Within LAK with a full core hole on r2SCAN geometries, an O atom (neighbours In at 2.22 Å (which has 5 O), In at 2.24 Å (5 O), Ga at 2.24 Å (5 O), In at 2.30 Å (5 O); 2.42 Å from the defect) at an O vacancy (charge +2; the missing O was bonded to 2 In and 1 Ga; nearest metals In at 1.9 Å, In at 2.3 Å, Ga at 2.6 Å, Ga at 3.1 Å and In at 3.2 Å) in a-InGaO (In:Ga = 1:1) (broadening of 1 eV, energy axis shifted so the ZnO peak matches experiment) (remark: such values missed their lab check; a learned potential made the glass) is found to have an O K-edge absorption threshold (taken at a cross-section of 0.25 Mb) of 531.12 eV, a center of mass of the O K-edge XAS spectrum between 528 and 548 eV of 537.85 eV, a photon energy of the 1st of 2 absorption maxima at the oxygen K edge of 532.3 eV and an O K-edge NEXAFS peak energy (2nd peak out of 2) of 535.4 eV.
Within LAK with a full core hole on r2SCAN geometries, an O atom (neighbours Ga at 1.98 Å (which has 5 O), Ga at 1.99 Å (5 O), In at 2.08 Å (4 O)) in a-InGaO (In:Ga = 1:5) (quenched sample no. 7, free of defects, convolved with a 1 eV broadening function, energies calibrated on the observed peak of ZnO) (remark: such values missed their lab check; a learned potential made the glass) is found to have an O K-edge absorption threshold (taken at a cross-section of 0.25 Mb) of 530.79 eV, a center of mass of the O K-edge XAS spectrum between 528 and 548 eV of 538.71 eV, a photon energy of the 1st of 4 absorption maxima at the oxygen K edge of 531.0 eV, an O K-edge NEXAFS peak energy (2nd peak out of 4) of 534.4 eV, a hν at O K-edge XAS peak 3 of 4 of 538.3 eV and a position of the 4th of 4 absorption peaks at the O K edge of 540.8 eV.
Within LAK with a full core hole on r2SCAN geometries, an O atom (neighbours Ga at 1.87 Å (which has 4 O), Zn at 2.01 Å (4 O), Zn at 2.06 Å (4 O), Zn at 2.12 Å (5 O)) in a-GaZnO (Ga:Zn = 1:2) (quenched sample no. 4, free of defects, convolved with a 1 eV broadening function, energies calibrated on the observed peak of ZnO) (remark: such values missed their lab check; a learned potential made the glass) is found to have an O K-edge absorption threshold (taken at a cross-section of 0.25 Mb) of 532.11 eV, a center of mass of the O K-edge XAS spectrum between 528 and 548 eV of 538.58 eV, a photon energy of the 1st of 3 absorption maxima at the oxygen K edge of 534.1 eV, an O K-edge NEXAFS peak energy (2nd peak out of 3) of 539.6 eV and a hν at O K-edge XAS peak 3 of 3 of 542.0 eV.
Within r2SCAN with a full core hole, an O atom (neighbours Zn at 1.93 Å (which has 4 O), Zn at 1.99 Å (4 O), Zn at 2.04 Å (4 O), Zn at 2.07 Å (5 O)) in a-InZnO (In:Zn = 1:5) (quenched sample no. 2, free of defects, convolved with a 1 eV broadening function, energies calibrated on the observed peak of ZnO) (remark: such values missed their lab check; a learned potential made the glass) is found to have an O K-edge absorption threshold (taken at a cross-section of 0.25 Mb) of 531.80 eV, a center of mass of the O K-edge XAS spectrum between 528 and 548 eV of 538.54 eV, a photon energy of the 1st of 4 absorption maxima at the oxygen K edge of 534.6 eV, an O K-edge NEXAFS peak energy (2nd peak out of 4) of 536.5 eV, a hν at O K-edge XAS peak 3 of 4 of 540.8 eV and a position of the 4th of 4 absorption peaks at the O K edge of 545.5 eV.